Simulation summary

silicon dioxide (C2/c) (under biaxial strain of -0.75% in the (001) plane) was studied in non-SCC DFTB (tight binding), where its strain energy E_s equals 0.359 meV/atom and its mean in-plane normal stress in the tension-positive convention equals -0.551 GPa.